MgTaNi2 (space group Fm-3m)
functional: BEEF-vdW
elastic stiffness constant C44: 79.54 GPa
Voigt-Reuss-Hill Poisson ratio ν_VRH: 0.321
longitudinal sound speed in the polycrystalline material: 4.993 km/s
speed of sound (shear waves, polycrystal): 2.563 km/s
θD from elastic constants: 352.4 K

chalcopyrite copper indium sulfide (space group I-42d)
functional: GGA-PBEsol
elastic stiffness constant C44: 38.68 GPa
Voigt-Reuss-Hill Poisson ratio ν_VRH: 0.343
longitudinal sound speed in the polycrystalline material: 4.789 km/s
speed of sound (shear waves, polycrystal): 2.341 km/s
θD from elastic constants: 284.7 K
measured: Debye temperature = 273 K (T -> 0 K)